{"compound": "sodium copper tin selenide (NaCuSnSe₂)", "space_group": "P4/nmm, no. 129", "method": "HSE06", "total magnetic moment per atom [μ_B/atom]": 0.0}
{"compound": "intermetallic GdPt₂Sn", "space_group": "P6₃/mmc, no. 194", "method": "r²SCAN", "total magnetic moment per atom [μ_B/atom]": 1.8}
{"compound": "barium nickel oxide (BaNi₃O₆)", "space_group": "P3̄1m, no. 162", "method": "r2SCAN+U", "total magnetic moment per atom [μ_B/atom]": 0.0}
{"compound": "barium metatantalate", "space_group": "Imma, no. 74", "method": "PBE", "total magnetic moment per atom [μ_B/atom]": 0.0}
{"compound": "europium aluminum silicide (EuAlSi)", "space_group": "P6₃/mmc, no. 194", "method": "r²SCAN", "total magnetic moment per atom [μ_B/atom]": 0.0}
{"compound": "Ce2Ir7", "space_group": "R-3m", "method": "PBE", "total magnetic moment per atom [μ_B/atom]": 0.0}
{"compound": "actinium bismuth iron oxide (AcBiFe₂O₆)", "space_group": "Pmc2₁, no. 26", "method": "r2SCAN+rVV10", "total magnetic moment per atom [μ_B/atom]": 0.0}
{"compound": "strontium thioaluminate", "space_group": "I4̄, no. 82", "method": "HSEsol", "total magnetic moment per atom [μ_B/atom]": 0.0}
{"compound": "PdBi", "space_group": "P-43m", "method": "r²SCAN", "total magnetic moment per atom [μ_B/atom]": 0.0}
{"compound": "mercury tantalum sulfide (HgTa₂S₄)", "space_group": "R3̄m, no. 166", "method": "r2SCAN+rVV10", "total magnetic moment per atom [μ_B/atom]": 0.0}
{"compound": "intermetallic Fe₃Zn", "space_group": "Fm3̄m, no. 225", "method": "r²SCAN", "total magnetic moment per atom [μ_B/atom]": 2.0}
{"compound": "P₂HI₅O₂", "space_group": "P1, no. 1", "method": "r2SCAN+D4", "total magnetic moment per atom [μ_B/atom]": 0.0}
{"compound": "GeVO₄", "space_group": "I4₁md, no. 109", "method": "PBE", "total magnetic moment per atom [μ_B/atom]": 0.0}
{"compound": "potassium vanadium oxide (KVO₂)", "space_group": "P4₁2₁2, no. 92", "method": "r²SCAN", "total magnetic moment per atom [μ_B/atom]": 0.5}
{"compound": "Li2OsNbO6", "space_group": "R-3", "method": "r²SCAN", "total magnetic moment per atom [μ_B/atom]": 0.0}
{"compound": "K3OCl", "space_group": "Pm-3m", "method": "r²SCAN", "total magnetic moment per atom [μ_B/atom]": 0.0}
{"compound": "calcium magnesium bismuth iodide (CaMgBiI)", "space_group": "P3̄m1, no. 164", "method": "r2SCAN+rVV10", "total magnetic moment per atom [μ_B/atom]": 0.0}
{"compound": "C15 Pt₂Yb", "method": "r²SCAN", "total magnetic moment per atom [μ_B/atom]": 0.0}
{"compound": "V2O3", "space_group": "Ia-3", "method": "r²SCAN", "remark": "the magnetic order is undecided", "total magnetic moment per atom [μ_B/atom]": 0.8}
{"compound": "Ti₃Mg₁₆Si₅O₃₂", "space_group": "Pm, no. 6", "method": "r2SCANh", "total magnetic moment per atom [μ_B/atom]": 0.0}
{"compound": "titanium tin sulfide (TiSnS₃)", "space_group": "P2₁/m, no. 11", "method": "r2SCAN+rVV10", "total magnetic moment per atom [μ_B/atom]": 0.0}
{"compound": "sodium carbodiimide", "space_group": "Fdd2, no. 43", "method": "r2SCAN+rVV10", "total magnetic moment per atom [μ_B/atom]": 0.0}
{"compound": "cesium nickel oxide (Cs₄Ni₂O₅)", "space_group": "C2/m, no. 12", "method": "r²SCAN", "total magnetic moment per atom [μ_B/atom]": 0.0}
{"compound": "Fe5Co3", "space_group": "P4/mmm", "method": "r²SCAN", "total magnetic moment per atom [μ_B/atom]": 2.4}
{"compound": "Na2AuP", "space_group": "Cmcm", "method": "PBE", "total magnetic moment per atom [μ_B/atom]": 0.0}
{"compound": "CdC₆I₂", "space_group": "R3̄m, no. 166", "method": "r2SCAN+rVV10", "total magnetic moment per atom [μ_B/atom]": 0.0}
{"compound": "potassium manganese palladium fluoride (K₂MnPdF₆)", "space_group": "P4/mmm, no. 123", "method": "r2SCAN+U", "total magnetic moment per atom [μ_B/atom]": 0.0}
{"compound": "sodium ytterbium lutetium fluoride (NaYbLuF₆)", "space_group": "P3, no. 143", "method": "r²SCAN", "total magnetic moment per atom [μ_B/atom]": 0.0}
{"compound": "cesium magnesium iron telluride (CsMgFeTe₃)", "space_group": "Cmcm, no. 63", "method": "r²SCAN", "total magnetic moment per atom [μ_B/atom]": 0.0}
{"compound": "lutetium scandium sulfide (LuSc₃S₆)", "space_group": "C2/m, no. 12", "method": "r²SCAN", "total magnetic moment per atom [μ_B/atom]": 0.0}
{"compound": "CsSrFe4As4", "space_group": "P4/mmm", "method": "r2SCAN+rVV10", "total magnetic moment per atom [μ_B/atom]": 0.0}
{"compound": "thallium palladium platinum fluoride (Tl₂PdPtF₆)", "space_group": "Fm3̄m, no. 225", "method": "PBE", "total magnetic moment per atom [μ_B/atom]": 0.0}